## Ga<sub>3</sub>Fe (P4<sub>2</sub>/mnm, tetragonal), Rh atom occupying a Ga lattice site (2-fold site), 1 out of 24
DFT-PBEsol results
substitutional energy: 1.45 eV